Computed values

formula & symmetry & case & functional & remark & result \\
\hline
SnNiGe & F-43m, No. 216 & - & r2SCAN & - & λe-ph 0.351; 300 K electron mean free path 10.37 nm \\
WNbSSe3 & P3m1, No. 156 & - & optB88-vdW & - & average volume per atom 21 Å^3/atom \\
V2TaC2 & R-3m, No. 166 & - & HSE06 & - & average volume per atom 11 Å^3/atom \\
Zn2MgSrGe2 & P-3m1, No. 164 & biaxial ε∥ = -0.8%, (0001) plane & r2SCAN+rVV10 & - & electronic density of states near the Fermi level (within about 0.2 eV) 0.115 states/eV per atom; strain energy per atom 1.415 meV/atom; half-trace of the in-plane stress tensor (compression negative) -1.386 GPa \\
Sn2TiHfC4 & P3m1, No. 156 & biaxial ε∥ = -3%, (11-20) plane & LDA & - & calculated minimum vertical band gap 1.090 eV \\
Ca2SF2 & P-3m1, No. 164 & under +4.5% shear between [0001] and [1-100] & PBEsol & - & static relative permittivity 10 \\
Al5C3N & P63mc, No. 186 & - & LDA & doubtful: it includes the strain energy of another functional's geometry & E_f -0.4 eV per atom \\
Sn2ZrSc3 & P-4m2, No. 115 & - & LDA & - & electronic density of states near the Fermi level (within about 0.2 eV) 0.757 states/eV per atom \\